Simulation summary

Calculations on Mg4RhAg (P4/mmm) with DFT-PBEsol yield a density of states within about 0.2 eV of the Fermi level of 0.281 states/eV per atom, a shear modulus (Hill average) of 37.22 GPa, a Young's modulus (Hill average) of 93.85 GPa, an elastic constant C11 of 105.8 GPa, an elastic constant C12 of 66.03 GPa and an elastic constant C13 of 50.70 GPa. With DFT-PBEsol, we obtain for Zr₃TaC₂N₂ (R3̄m, No. 166) ((0001)-plane biaxial strain: +1.5%) a density of states within about 0.2 eV of the Fermi level of 0.305 states/eV per atom, an energy relative to the unstrained cell of 8.379 meV/atom and a mean in-plane stress, positive in tension of 7.542 GPa. Calculations on Ca₃PN₃ (P4/mmm, No. 123) (in the Ca₃BN₃ lattice) with DFT (r2SCAN) yield a density of states within about 0.2 eV of the Fermi level of 0.407 states/eV per atom. Calculations on Mg2LaPtGa (I4mm) with DFT (r2SCAN) yield a density of states within about 0.2 eV of the Fermi level of 0.640 states/eV per atom, a Drude plasma energy (mean over directions) of 4.994 eV, a Drude plasma energy (in the basal plane) of 5.227 eV, a Drude plasma energy (along c) of 4.491 eV, a resistivity times mean free path, ρλ (mean over directions) of 12.01 10⁻¹⁶ Ω m² and a resistivity times mean free path, ρλ (in the basal plane) of 10.49 10⁻¹⁶ Ω m². With hybrid DFT (HSE06), we obtain for infinite-layer CaCuO₂ ((100)-plane biaxial strain: +2%) a density of states within about 0.2 eV of the Fermi level of 0.140 states/eV per atom, an energy relative to the unstrained cell of 5.509 meV/atom and a mean in-plane stress, positive in tension of 3.650 GPa. With DFT (r2SCAN), we obtain for Sc2CuIn (P4/mmm) (on the lattice of Sc2AuIn) a density of states within about 0.2 eV of the Fermi level of 0.716 states/eV per atom, a mean Fermi velocity of 3.695 10⁵ m/s, a Drude plasma energy (mean over directions) of 4.011 eV, a Drude plasma energy (in the basal plane) of 4.181 eV, a Drude plasma energy (along c) of 3.647 eV and a resistivity times mean free path, ρλ (mean over directions) of 13.87 10⁻¹⁶ Ω m². Experimentally, Mn3GaN (Pm-3m) has an ordered moment of 2.34 μB (cubic, for Mn, 4.2 K). With hybrid DFT (HSE06), we obtain for manganese gallium nitride (Pm3̄m, No. 221) a density of states within about 0.2 eV of the Fermi level of 0.340 states/eV per atom, a spin polarisation near the Fermi level of 11.74 % and a largest spin moment on one atom of 3.981 μB. Calculations on Si3GeSn2 (P3m1) (-1.5% biaxial strain in the (0001) plane) with PBEsol+SOC yield a density of states within about 0.2 eV of the Fermi level of 0.037 states/eV per atom. With hybrid DFT (HSE06), we obtain for BaZn2Al (R-3m) a density of states within about 0.2 eV of the Fermi level of 0.526 states/eV per atom, a mean Fermi velocity of 6.151 10⁵ m/s, a shear modulus (Hill average) of 19.26 GPa, a Young's modulus (Hill average) of 49.66 GPa, an elastic constant C11 of 82.72 GPa and an elastic constant C12 of 27.14 GPa. With DFT (r2SCAN), we obtain for the magnesium yttrium iridium germanide MgYIr₂Ge₂ (P3̄m1, No. 164) a density of states within about 0.2 eV of the Fermi level of 0.396 states/eV per atom. Calculations on ZrHf₂Ru₃ intermetallic (P4/mmm, No. 123) with AM05 yield a density of states within about 0.2 eV of the Fermi level of 0.250 states/eV per atom. With SG4, we obtain for V2CGe (P63/mmc) a density of states within about 0.2 eV of the Fermi level of 0.664 states/eV per atom.